Computed values

Li2Cr2Si2O11 (P1) was studied in HSE06, where its calculated band gap equals 4.06 eV.

Ti₃Cu₂As₄ (P-3m1, trigonal) was studied in r²SCAN, where its calculated band gap equals 0.00 eV.

K₂Zn₃SiAs₄ (C222, orthorhombic) was studied in HSE06, where its calculated band gap equals 0.95 eV.

Within HSE06, Lu2MgS4 (Fd-3m) is found to have a calculated band gap of 2.88 eV.

Within HSEsol, CsPbBr₃ (C2/m, monoclinic) is found to have a calculated band gap of 3.63 eV.

Li₅Sr₈In₃ (Pm-3m, cubic) was studied in r²SCAN, where its calculated band gap equals 0.00 eV.

Within HSE06, Tl₂HgTiSe₄ (Fddd, orthorhombic) is found to have a calculated band gap of 2.22 eV.

Within HSE06, FeOF (Pca2₁, orthorhombic) is found to have a calculated band gap of 4.05 eV.